DFT results

1. (001)-oriented cristobalite SiO$_{2}$ surface [No. 92], 7.0 Å thick: BKS (force field) γ$_{surf}$ 3.12 J/m^2; vs measured: SiO2 (phase not stated): mean surface energy 0.287 J/m²